DFT results

DFT-PBE run on Hf3GeO8 (P-43m) finished: enthalpy of formation = -2.98 eV per atom
rev-vdW-DF2 run on BiInS3 (Pnma) finished: volume = 24.2 Å^3/atom
r2SCAN+rVV10 run on Ca3Y4Te5Br8 (C2/m) finished: mass density = 4.28 g/cm^3, ΔE vs. competing phases = 44 meV per atom, cohesion energy = 4.40 eV per atom
DFT-r2SCAN run on NiCdO3 (R-3) finished: mass density = 6.70 g/cm^3, ΔE vs. competing phases = 50 meV per atom, cohesion energy = 3.89 eV per atom
DFT-r2SCAN run on HfSrTeO6 (P312) finished: mass density = 6.12 g/cm^3, ΔE vs. competing phases = 14 meV per atom, cohesion energy = 5.61 eV per atom
r2SCAN+U run on FeTl2KF6 (C2/m) finished: mass density = 5.91 g/cm^3, ΔE vs. competing phases = -5 meV per atom
DFT-r2SCAN run on AlMnSiN3 (Cc) finished: maximum local magnetic moment = 3.89 Bohr magnetons, net magnetization = 0.00 T, energy advantage of parallel spin alignment over the best alternative arrangement = -141 meV per magnetic atom
DFT-PBEsol run on AlEuCaO4 (I4mm) finished: energy to promote an f electron to empty band states (Hubbard-I limit) = 8.5 eV
DFT-PBE run on Bi3AgTe3S2 (P21/m) finished: enthalpy of formation = -0.24 eV per atom
DFT-PBE run on Ni5La2B4 (C2/m) finished: mass density = 7.22 g/cm^3, ΔE vs. competing phases = 0 meV per atom, cohesion energy = 5.68 eV per atom, DOS(EF) = 0.46 per eV per atom
rev-vdW-DF2 run on AsOCl3 (P21/m) finished: total magnetic moment per atom = 0.00 μB/atom
DFT-HSE06 run on K3P11 (Pbcn) finished: enthalpy of formation = -0.37 eV per atom
PBEsol+DMFT at 600 K with a fixed double counting, paramagnetic run on Co2KS2 (I4/mmm), double counting: fixed, kelvin: 600 finished: Eg (DMFT, paramagnetic) = 0.0 eV, m*/m_band (DMFT) = 3.2, DMFT Sommerfeld coefficient per mole of formula units = 74.4 mJ/(mol K²), largest long-lived local moment along one axis in paramagnetic DMFT = 1.4 Bohr magnetons, largest single-axis instantaneous local moment from dynamical mean-field theory = 1.86 Bohr magnetons
r2SCAN+rVV10 run on N2H8RuCl6 (I4/mmm) finished: maximum local magnetic moment = 1.33 Bohr magnetons, net magnetization = 0.00 T
DFT-r2SCAN run on NaSr3BiO6 (R-3c) finished: volume = 15.3 Å^3/atom
DFT-r2SCAN run on body-centered cubic Zr, non-spin-polarized finished: mass density = 6.61 g/cm^3, cohesion energy = 5.56 eV per atom, DOS(EF) = 1.69 per eV per atom; vs lab value: Zr (P63/mmc): cohesive energy = 6.34 eV per atom (sublimation enthalpy); Zr (β, Im-3m): density = 6.45 g/cm³ (high-temperature phase, first solid formed on freezing)